Task: estimate the HSE result for Ta2Nb2FePt [Cmmm] (2 + 2 superlattice).
Answer: average DOS within approximately ±0.4 eV of the Fermi level 0.660 states/eV per atom

Q: What does r²SCAN give for WMoRuRh [P4/mmm] (2 + 2 superlattice)?
A: The average DOS within approximately ±0.4 eV of the Fermi level is 0.767 states/eV per atom.